Simulation summary

Crystal  System  Method  Remark  Result
Si(CF3)2⁺ (isomerized) + CF3 + 2e⁻ channel in electron-impact ionization of gas-phase Si(CF3)3  -  r2SCAN-D4//ωB97X-D3(BJ)  not checked against measurements  0 K thermochemical threshold energy 9.88 eV
amorphous Ga-Zn oxide (Ga:Zn = 2:1)  Ga atom (bonded to 5 O; 2.43 Å from the defect) at interstitial H (charge +1; as a hydroxyl; nearest metals Ga at 2.4 Å, Ga at 2.5 Å, Zn at 2.8 Å, Zn at 2.9 Å and Zn at 3.3 Å)  DFT (r2SCAN)  such values missed their lab check; a learned potential made the glass; includes a lasting rearrangement of the glass  ⁷¹Ga quadrupole coupling C_Q (eQV_zz/h) 16.0 MHz; quadrupole asymmetry parameter η 0.80
cuprite (copper(I) oxide)  Ni_{i} defect  hybrid DFT (HSE06)  a lower state may be missing; this method missed its lab check on levels  ZPL (h⁺ capture at q = 0) 1.07 eV; relaxation energy for hole capture in charge state 0 0.28 eV; peak emission energy Eem for hole capture at charge 0 (if radiative) 0.78 eV; spectral width of the emission at room temperature (h⁺ capture, initial q = 0) 0.30 eV
hydroxylated tetragonal SrTiO3(001), SrO-ended, with 3.3 OH that bridge two Sr and 3.3 lattice OH per nm²  etch step *Sr + *OH + HBr(g) → *Sr-Br + H2O(g) (HBr turning OH into H2O, with its Br going to Sr), 1.21 nm² cell  r2SCAN+rVV10  the surface is metastable, as it has a lower form  ΔE_ZPE for the reaction, from isolated reactants to isolated products 0.09 eV